DFT results

According to optB88-vdW, Ir$_2$RhPt in P4/mmm has a density of electronic states g(E) within roughly 0.4 eV on either side of the Fermi level of 1.308 states/eV per atom.

According to HSE06, S substituting for N in Zr4N in Pm-3m (1 in 8) has a density of electronic states g(E) within roughly 0.4 eV on either side of the Fermi level of 0.656 states/eV per atom.

According to MS0, Ru at the Al position (next to 6 Al and 6 Co) in Co$_2$Al$_5$ in P6$_3$/mmc (1/20 substitution) has a density of electronic states g(E) within roughly 0.4 eV on either side of the Fermi level of 0.443 states/eV per atom.

According to HSE06, a neutral interstitial H atom in Nb$_{14}$RuPt in Cmmm (32 atoms/cell) has a density of electronic states g(E) within roughly 0.4 eV on either side of the Fermi level of 0.717 states/eV per atom.

At the r²SCAN-L level, V$_{15}$Mn in Cmmm shows a density of electronic states g(E) within roughly 0.4 eV on either side of the Fermi level of 1.510 states/eV per atom.

According to LDA, neutral Ni on the Co site in Co$_4$NiSi$_5$ in P4/m (30 atoms/cell) has a density of electronic states g(E) within roughly 0.4 eV on either side of the Fermi level of 0.571 states/eV per atom, a spin polarization around the Fermi energy of -4.84 %, a total spin magnetic moment of the cell of 1.61 μB and a largest on-site spin moment of 0.255 μB.

According to HSE03, NbSnS$_3$Se in Pm has a density of electronic states g(E) within roughly 0.4 eV on either side of the Fermi level of 0.321 states/eV per atom.

According to rev-vdW-DF2, In substituting for Ga in TiRhPdGa in I-4m2 (1 in 8) has a density of electronic states g(E) within roughly 0.4 eV on either side of the Fermi level of 0.588 states/eV per atom.

According to HSE06, a neutral Sn vacancy defect (site 2 of 2) in MgSn$_3$ in I4/mmm (32 atoms/cell) has a density of electronic states g(E) within roughly 0.4 eV on either side of the Fermi level of 0.458 states/eV per atom.

At the r²SCAN+D3(BJ)-ATM level, a neutral Cu vacancy defect (site 1 of 2) in Cu$_3$Sn in I4/mmm (32 atoms/cell) shows a density of electronic states g(E) within roughly 0.4 eV on either side of the Fermi level of 0.246 states/eV per atom.

At the r2SCAN level, BaNiSn in P2$_1$3 shows a density of electronic states g(E) within roughly 0.4 eV on either side of the Fermi level of 0.411 states/eV per atom.

According to PBEsol, Mg$_3$RhIn$_3$ in P6$_3$/mmc has a density of electronic states g(E) within roughly 0.4 eV on either side of the Fermi level of 0.378 states/eV per atom.

At the r2SCAN level, Lu$_2$Au$_2$In in P4/mbm shows a density of electronic states g(E) within roughly 0.4 eV on either side of the Fermi level of 0.499 states/eV per atom.

At the SCAN+rVV10 level, Hf at the Ca position in CaCu$_3$ in R$\bar{3}$m (1/8 substitution) shows a density of electronic states g(E) within roughly 0.4 eV on either side of the Fermi level of 0.401 states/eV per atom.

According to PBEsol, a neutral Al vacancy defect in TiFe$_3$Al$_2$ in P4/mmm (24 atoms/cell) has a density of electronic states g(E) within roughly 0.4 eV on either side of the Fermi level of 0.946 states/eV per atom, a spin polarization around the Fermi energy of -38.71 %, a total spin magnetic moment of the cell of 8.917 μB and a largest on-site spin moment of 1.752 μB.

At the TM level, Si at the Ga position (8-fold site) in CaRhGa$_3$ in I4mm (1/15 substitution) shows a density of electronic states g(E) within roughly 0.4 eV on either side of the Fermi level of 0.478 states/eV per atom.

According to HSE12s, LaAg3Al2 in P6/mmm has a density of electronic states g(E) within roughly 0.4 eV on either side of the Fermi level of 0.484 states/eV per atom.

At the optPBE-vdW level, Bi substituting for Sm in SmTlS2 in R-3m (1 in 7) shows a density of electronic states g(E) within roughly 0.4 eV on either side of the Fermi level of 1.205 states/eV per atom, a spin polarization around the Fermi energy of 88.69 %, a total spin magnetic moment of the cell of 30.33 μB and a largest on-site spin moment of 5.145 μB.

At the r2SCAN level, a neutral Mg vacancy defect in Mg$_3$Hf$_3$Zr in P6$_3$/m (28 atoms/cell) shows a density of electronic states g(E) within roughly 0.4 eV on either side of the Fermi level of 0.847 states/eV per atom.

According to PBEsol, Y5BSe4 in I4/m has a density of electronic states g(E) within roughly 0.4 eV on either side of the Fermi level of 0.328 states/eV per atom.

According to BLYP, Bi substituting for Sn in SnGe9 in I-4m2 (1 in 5) has a density of electronic states g(E) within roughly 0.4 eV on either side of the Fermi level of 0.134 states/eV per atom.

According to MS-PBEl, Na at the Al position in theta-Al$_2$Cu in I4/mcm (Na doping level: 6.25%) has a density of electronic states g(E) within roughly 0.4 eV on either side of the Fermi level of 0.342 states/eV per atom.

At the PBEsol level, Ge at the Al position in Co$_2$AlSi$_2$ in P$\bar{3}$m1 (1/9 substitution) shows a density of electronic states g(E) within roughly 0.4 eV on either side of the Fermi level of 0.316 states/eV per atom.

According to PBEsol, a neutral Pt vacancy defect (site 2 of 5) in RuPt$_{14}$Pd in P4/mmm (32 atoms/cell) has a density of electronic states g(E) within roughly 0.4 eV on either side of the Fermi level of 1.484 states/eV per atom.